Computed values

When H3F2 [P1] (pressure: 3 GPa) is calculated with r2SCAN+D3(BJ) (remark: doubtful), the unit cell dimension a is 3.523 Å, the cell length b is 3.520 Å, the cell parameter along the c axis is 6.794 Å and the distance from hydrogen to the furthest atom in its first coordination sphere is 0.993 Å.